{"compound": "SnS-type SnSiSeTe monolayer with an upper Si–Se sublayer and a lower Sn–Te sublayer", "system": "fixed-lattice uniform reversal", "method": "DFT-PBEsol", "remark": "not checked against measurements; the gap closes away from the polar form, so it's sensitive to the k-mesh", "switching barrier [meV per 4-atom cell]": 247.52}
{"compound": "an SnS-type monolayer of SiGeTe2 (Si and Te above, Ge and Te below)", "system": "uniform polarization reversal at fixed lattice", "method": "DFT-r2SCAN", "remark": "not checked against measurements; the gap closes away from the polar form, so it's sensitive to the k-mesh", "switching barrier [meV per 4-atom cell]": 166.54}
{"compound": "Janus monolayer Sn2SSe of SnS type with Sn–S in the top sublayer and Sn–Se in the bottom sublayer", "system": "fixed-lattice uniform reversal", "method": "DFT-r2SCAN", "remark": "not checked against measurements", "switching barrier [meV per 4-atom cell]": 193.12}
{"compound": "SnS-type PbGeTe2 monolayer, GeTe side up and PbTe side down", "system": "fixed-lattice uniform reversal", "method": "DFT (LDA)", "remark": "not checked against measurements", "switching barrier [meV per 4-atom cell]": 24.93}